compound, symmetry, case, theory, remark, result
YSc2Pd3, P4/mmm, at 2.5 GPa, AM05, -, DOS near EF (about ±0.2 eV) 0.679 states/eV per atom
Ca2ScAsO6, Fm-3m, -, DD-RSH-CAM, -, calculated band gap Eg 7.33 eV
ZnTa4In5, P4/mmm, on the lattice of ZnZr4In5, HSE, -, calculated band gap Eg 0.00 eV
Sr2TiRuO6, Fm-3m, -, r²SCAN, -, E_f -2.77 eV per atom
Hf3W, Immm, -, r²SCAN, -, D_calc 14.59 g/cc; nearest-neighbor distance averaged over all atoms 2.810 Å; a-axis length 3.414 Å; cell length b 4.839 Å; unit cell dimension c 9.909 Å; mean distance d_avg of the 14 nearest atoms from the Hf site 3.201 Å
Pt6PbAl, P4/mmm, -, r2SCAN-L, -, E_f -0.40 eV per atom
CuHf, Pm-3m, -, GGA-PBEsol, without LO-TO splitting, highest-frequency Γ mode without LO–TO splitting 151 cm-1
LiCu2AgZrSe4, P-42m, +3% shear strain between [001] and [100], r²SCAN, -, strain energy 0.969 meV per atom; shear component of the stress tensor 0.445 GPa
Cu2CdSnTe4, Pmm2, -, AM05, -, DOS near EF (about ±0.2 eV) 0.109 states/eV per atom
BaSr3Pt4Te4, C2/m, -1% uniaxial strain along [010], HSE, -, calculated band gap Eg 0.00 eV
Cs2Hg2Se3, C2/m, -, HSE, -, calculated band gap Eg 1.12 eV
Be2Hg2ZnTe5, I-4m2, -, GGA-PBEsol, -, V/N 27.9 Å^3/atom
TaSiNi12Ga2, I4/mmm, -, GGA-PBEsol, -, calculated band gap Eg 0.00 eV
Ni5Ag2Sb, I4/mmm, -, OFR2, doubtful: it includes the strain energy of another functional's geometry, E_f 0.05 eV per atom
ScWMo4, C2/m, -2% uniaxial strain along [001], r²SCAN, -, a-axis length 10.22 Å; cell length b 3.189 Å; unit cell dimension c 6.255 Å; D_calc 10.49 g/cc; nearest-neighbor distance averaged over all atoms 2.707 Å; distance from tungsten to the closest atom in its first coordination shell 2.775 Å
FeRh2Al3, P4/mmm, -, PET-OMat-S (machine-learned potential), -, K0 183 GPa
VPt2Al4, R-3m, -, GGA-PBEsol, not the ground state, magnetic moment per atom 0.00 Bohr magnetons per atom
NiPt3Si8, Pm-3m, -, AM05, -, V/N 15.1 Å^3/atom
Mn2Ni3Au3, Pmmm, -, HSE, -, magnetic moment per atom 1.49 Bohr magnetons per atom
SrMg3SnN4, Cm, -, PET-OMat-S (machine-learned potential), -, E_f -0.62 eV per atom
Ga6NPAs4, Pm, -, r²SCAN, -, V/N 20.2 Å^3/atom
CdHgSSe, Ima2, +3% biaxial strain in the (001) plane, r²SCAN, -, V/N 27.8 Å^3/atom
Ta3W3Ti2, Immm, at 12 GPa, r²SCAN, -, a-axis length 3.181 Å; cell length b 4.461 Å; unit cell dimension c 18.02 Å; D_calc 15.45 g/cc; nearest-neighbor distance averaged over all atoms 2.691 Å; distance from titanium to the closest atom in its first coordination shell 2.643 Å
Pt3TiTeSe7, P3m1, at 1 GPa, rev-vdW-DF2, -, V/N 21.3 Å^3/atom
Fe4IrGa5, P4/mmm, -, GGA-PBEsol, -, DOS near EF (about ±0.2 eV) 0.898 states/eV per atom; spin polarization near the Fermi level -65.64 %; largest single-site spin moment (m_max) 0.835 Bohr magnetons
Mg4MnSe4Te, I-4, -, GGA-PBEsol, -, a-axis length 9.491 Å; unit cell dimension c 5.991 Å; D_calc 3.666 g/cc; nearest-neighbor distance averaged over all atoms 2.560 Å
Y2Pt4In3, P-3m1, -, SevenNet-l3i5 (machine-learned potential), doubtful: it relaxed to a cell whose proportions differ from the given one's by over 8%, E_f -0.80 eV per atom
Ba3ZrTi2O9, Amm2, -, AK13, doubtful, directional harmonic mean hole mass ⟨1/mh*⟩⁻¹ 1.692 m0
BaCaFeN2, C2/m, -, BEEF-vdW, -, calculated band gap Eg 0.00 eV
CaZrNb2O8, I-4m2, +1.5% shear strain between [110] and [001], BLYP, -, calculated direct band gap 3.294 eV
SrC4O4, I41/amd, -, r²SCAN, doubtful, directional harmonic mean hole mass ⟨1/mh*⟩⁻¹ 3.259 m0
BaSrSnS4, P21/m, -, GGA-PBEsol, -, V/N 27.5 Å^3/atom